DFT results

* wurtzite AlN (space group P63mc), O on N's site next to a vacancy of N, charge -1, spin 1/2, about Cs symmetry, nucleus: Al with 3 N at 1.92 to 1.93 Å and 1 Al at 2.61 Å, 2.61 Å from the atom with the most spin: r²SCAN on HSE06 geometries ²⁷Al CQ -7.18 MHz, ∫(ρ↑ − ρ↓) dV over the atom's Voronoi cell 0.030 electrons
* amorphous InGaZnO4 with a low mass density of 5.53 g cm⁻³, H atom (of a hydroxyl; nearest O at 0.989 and 1.68 Å; its O has Ga at 1.91 Å (which has 4 O), In at 2.08 Å (5 O)) at interstitial H (charge +1; as a hydroxyl; nearest metals Ga at 2.4 Å, Ga at 2.5 Å, In at 2.7 Å, Ga at 2.8 Å and In at 3.5 Å): HSE06 on r²SCAN geometries (remark: such values missed their lab check, which had only other elements; a learned potential made the glass) quadrupolar coupling C_Q(²H) 0.215 MHz, electric-field-gradient (EFG) asymmetry η 0.11
* gas-phase dissociative electron attachment e⁻ + Mo(O)Et → MoO + C2H5⁻: PBE0-D3(BJ)//ωB97X-D3(BJ) (remark: not checked against measurements) 0 K thermochemical threshold energy 3.02 eV
* free pair of neutral molybdenum and iodine atoms, lowest electronic state found, relative to the separate atoms: scalar-relativistic CCSD(T) (remark: not checked against measurements) pair interaction energy at an interatomic distance of 0.8 Å 638.7 eV, pair interaction energy at an interatomic distance of 0.9 Å 407.2 eV, pair interaction energy at an interatomic distance of 1 Å 268.6 eV, pair interaction energy at an interatomic distance of 1.1 Å 179.9 eV, pair interaction energy at an interatomic distance of 1.2 Å 121.3 eV, pair interaction energy at an interatomic distance of 1.3 Å 82.11 eV
* wurtzite Al0.75Sc0.25N alloyed with Zn and Ti at 8.33% and 8.33% of the cation sites, respectively, stress-free, one quasi-random Al28Sc12Ti4Zn4N48 cell: r²SCAN+rVV10 clamped static relative permittivity perpendicular to the c axis 10.07, ε∥(0) for E ∥ c at fixed strain 14.07
* gas-phase reaction MoCl2 → MoCl + Cl: a collision-limit estimate on ωB97M(2)//PBE0-D3(BJ) (remark: not checked against measurements) log10(k∞,max/s⁻¹) at 200 °C -27.1, log10(k∞,max/s⁻¹) at 300 °C -19.6, log10(k∞,max/s⁻¹) at 400 °C -14.4
* bare Cu(111) surface, ordered monolayer of the amine C18H39N (R-NH2 → RNH2*, R = octadecyl), 4.55 molecules per nm², 1 per cell: r²SCAN+rVV10 on rev-vdW-DF2 geometries (remark: this kind of calculation missed its lab check; such changes were mostly too negative) coating-induced work function change -2.89 eV
* CH3 substituting for S in freestanding monolayer 2H-WS2: HSE06 hybrid DFT (remark: the same atoms are lower as another defect; such sites, shapes and spins missed their lab check) total spin magnetisation (q = +1) 0.0 Bohr magnetons, total spin magnetisation (q = 0) 1 Bohr magnetons, total spin magnetisation (q = -1) 0.0 Bohr magnetons
* free pair of neutral palladium and osmium atoms, lowest electronic state found, spin-unrestricted: scalar-relativistic Hartree-Fock (remark: unlike r2SCAN's) net number of unpaired electrons at 0.7 Å 4, net number of unpaired electrons at 0.8 Å 4, net number of unpaired electrons at 0.9 Å 4, net number of unpaired electrons at 1 Å 4, net number of unpaired electrons at 1.3 Å 2
* gas-phase reaction of MoCl5 with (CH3)3CNH2 to form Mo((CH3)3CNH)Cl4 by proton transfer and HCl elimination: ωB97M-V//ωB97X-D3(BJ) (remark: this method missed its lab check on transition metals' reaction enthalpies) ΔH_rxn at 298 K -38.7 kJ/mol, ΔGr at 1 bar and 100 °C -25.3 kJ/mol, ΔGr at 1 bar and 200 °C -21.3 kJ/mol, ΔGr at 1 bar and 300 °C -17.5 kJ/mol, ΔGr at 1 bar and 400 °C -13.7 kJ/mol
* LuSi (space group Cmcm, #63), complex of one Lu atom on an Si site and one Si vacancy: r2SCAN meta-GGA (remark: this method missed its lab check on diffusion in compounds; a lower path may exist) activation energy for migration along [010] 4.13 eV, total diffusion barrier along the b axis including defect formation, at stoichiometry and 300 °C 9.25 eV
* V_O near the a-SiO2/β-Ga2O3(-201) interface, 1.0 Å into the β-Ga2O3 from interface 1, total charge +1, reaction: H in the O vacancy → the vacancy + H on a nearby anion: HSE06 + transition-state theory with a kT/h prefactor (remark: one path at one site in one model; not checked against measurements) base-10 logarithm of the zero-point-corrected forward rate in s⁻¹ at 125 °C -11.3, base-10 logarithm of the zero-point-corrected forward rate in s⁻¹ at 400 °C -1.2, log10 of the ZPE-corrected reverse rate constant in s⁻¹ at 125 °C 9.3, log10 of the ZPE-corrected reverse rate constant in s⁻¹ at 400 °C 11.0
* CaCu5-type YCu5: r²SCAN+SOC (remark: not checked against measurements) (ħω_p,a)² 23.7 eV², squared Drude plasma frequency (ħω_p)² along c 61.3 eV²
* alpha-Al2O3 (space group R-3c, #167), carbon interstitial (C_i), charge +2, atom: C with 3 O at 1.42 to 1.51 Å and 1 Al at 1.98 Å, part of the defect: r²SCAN ΔSCF (remark: such values missed their lab check; metastable, as the same atoms form a lower defect; less sure, as charge may have moved towards the hole) C 1s binding energy minus that of carbon substituting for aluminum in charge state +1 -2.60 eV, core-hole screening contribution to the C 1s binding-energy shift with respect to substitutional C_Al with charge +1 0.12 eV
* TiSi2 (space group Fddd), interstitial P, with a the shortest axis and c the longest: r2SCAN meta-GGA (remark: not checked against measurements; a host atom left its site as it relaxed) formation energy relative to the most stable P site in the extreme Ti-rich limit, where a native defect has zero formation energy 3.32 eV, formation energy relative to the most stable P site in the extreme Si-rich limit, where a native defect has zero formation energy 1.49 eV, formation energy relative to the most stable P site, at the midpoint of the chemical potential range 2.41 eV
* bare Ir(111), N atom (bonded to 2 C and Sn, and to Ir of the surface; one of 2 alike) of intact adsorbed Sn(NMe2)4, coverage 0.98 per nm²: r²SCAN ΔSCF on r²SCAN+rVV10 geometries (remark: not checked against measurements; partly dissociated, with a bond stretched by over 18%; at best metastable, as a reacted form is lower) N 1s binding energy shift with respect to N bound to 2 C and one Sn in gas-phase TDMASn after adding the work function of the adsorbate-free surface -0.13 eV, initial-state N 1s binding-energy shift vs. N bound to 2 C and Sn in Sn(NMe2)4(g), with the adsorbate-free surface's work function added 2.47 eV, final-state (screening) part of the N 1s shift (relative to N bonded to 2 C and Sn in gaseous Sn(NMe2)4, after adding the adsorbate-free surface's work function) -2.60 eV